Computed values

Formula; Space group; Method; Result
Hf2MnPt; P4/mmm, tetragonal; r2SCAN; "abs(m_spin) on Hf (SOC) 0.31 μB; abs(m_spin) on Mn (SOC) 3.14 μB; net spin moment with SOC 2.13 μB per formula unit"
EuSnSbO6; P312, trigonal; r2SCAN; "abs(m_spin) on Eu (SOC) 5.94 μB; net spin moment with SOC 5.98 μB per formula unit"
MnSb2O6; P42/mnm, tetragonal; r²SCAN+U; abs(m_spin) on Mn (SOC) 4.18 μB
Y4ZnBi; F-43m, cubic; r2SCAN; "abs(m_spin) on Y (SOC) 0.16 μB; net spin moment with SOC 1.47 μB per formula unit"
Mn2TaAl; P4/mmm; r2SCAN; "abs(m_spin) on Mn (SOC) 3.02 μB; abs(m_spin) on Ta (SOC) 0.76 μB; net spin moment with SOC 4.70 μB per formula unit"
CsW(PO4)2; C2/m; r²SCAN+U; abs(m_spin) on W (SOC) 0.44 μB
RaEuCuFeO5; P4mm; r²SCAN+U; "abs(m_spin) on Eu (SOC) 5.99 μB; abs(m_spin) on Cu (SOC) 0.59 μB; abs(m_spin) on Fe (SOC) 3.70 μB"
Na3PuTi2S6; C2/m, monoclinic; r2SCAN; "abs(m_spin) on Pu (SOC) 4.36 μB; abs(m_spin) on Ti (SOC) 0.87 μB; net spin moment with SOC 6.83 μB per formula unit"
RbTl2NpF8; I-4m2, tetragonal; r2SCAN; "abs(m_spin) on Np (SOC) 1.70 μB; net spin moment with SOC 1.88 μB per formula unit"
Ti2TaZn3; P4/mmm, tetragonal; r2SCAN; abs(m_spin) on Ti (SOC) 0.78 μB
MnPt4Zn5; Pmma, orthorhombic; r2SCAN; abs(m_spin) on Mn (SOC) 3.83 μB
RaUS3; Pnma, orthorhombic; r²SCAN+rVV10; "abs(m_spin) on U (SOC) 1.74 μB; net spin moment with SOC 1.88 μB per formula unit"
NiPt9In2; P4/mmm, tetragonal; r2SCAN; abs(m_spin) on Ni (SOC) 1.16 μB
Rb3Sc2NpTe6; C2/m, monoclinic; r²SCAN+rVV10; abs(m_spin) on Np (SOC) 3.68 μB
PaCl4; I41/a, tetragonal; r²SCAN+rVV10; "abs(m_spin) on Pa (SOC) 0.84 μB; net spin moment with SOC 0.92 μB per formula unit"
Hf3Co; Imm2, orthorhombic; r2SCAN; "abs(m_spin) on Co (SOC) 0.81 μB; net spin moment with SOC 0.66 μB per formula unit"
K2MgNpSe4; P2/m, monoclinic; r²SCAN+rVV10; abs(m_spin) on Np (SOC) 2.89 μB
Tl2Mn2CrS6; C2/m; r2SCAN; "abs(m_spin) on Mn (SOC) 3.50 μB; abs(m_spin) on Cr (SOC) 2.76 μB; net spin moment with SOC 9.98 μB per formula unit"
HfTiMn; Amm2, orthorhombic; r2SCAN; "abs(m_spin) on Hf (SOC) 0.35 μB; abs(m_spin) on Ti (SOC) 0.71 μB; net spin moment with SOC 0.21 μB per formula unit"
TlMnNpBr6; P-31c, trigonal; r²SCAN+U+rVV10; "abs(m_spin) on Mn (SOC) 4.55 μB; abs(m_spin) on Np (SOC) 3.62 μB"
MnZrSnO6; P42nm, tetragonal; r²SCAN+U; abs(m_spin) on Mn (SOC) 2.65 μB
TlCoF4; C2/c, monoclinic; r²SCAN+U; abs(m_spin) on Co (SOC) 3.08 μB
VNi2Ir2; C2/m, monoclinic; r2SCAN; "abs(m_spin) on Ni (SOC) 0.19 μB; net spin moment with SOC 0.43 μB per formula unit"
AmOS; Cmce, orthorhombic; r2SCAN; abs(m_spin) on Am (SOC) 5.23 μB